1. Ti2Ni5Pd intermetallic (space group No. 21): LAK (remark: doubtful: it includes the strain energy of another functional's geometry) energy of mixing ΔE_mix (reference states: TiPd3 and TiNi3, both in space group I4/mmm) 35.36 meV atom⁻¹